First-principles data

| crystal | symmetry | case | functional | result |
|---|---|---|---|---|
| VCoSi | R-3m | - | HSE06 | computed smallest direct gap 0.920 eV; hole mass (harmonic mean over directions) 0.928 m_e |
| (1 0 0) GaAl2PAs2 surface | Immm, no. 71 | 3.6 Å film | HSE06 | computed smallest direct gap 1.098 eV |
| (0 1 0) Pb4CdS5 surface | Immm, no. 71 | 11.7 Å film | HSE12s | computed smallest direct gap 1.787 eV |
| RbAu3Si | R3m | (11-20) surface, 6.8 Å film | r2SCAN | computed smallest direct gap 0.723 eV |
| CdHgZnS3 | P21 | (100) surface, 12.0 Å film | LDA | computed smallest direct gap 1.241 eV |
| (0 0 1) BaCu2HfSe4 surface | I222, no. 23 | 12.7 Å film | HSE06 | computed smallest direct gap 2.696 eV |
| (1 0 0) Ag2AuVS4 surface | I-42m, no. 121 | 13.8 Å film | HSE06 | computed smallest direct gap 0.684 eV |
| (0 1 0) double perovskite LiLa2NbO6 surface | - | 11.5 Å film | r2SCAN | computed smallest direct gap 3.668 eV |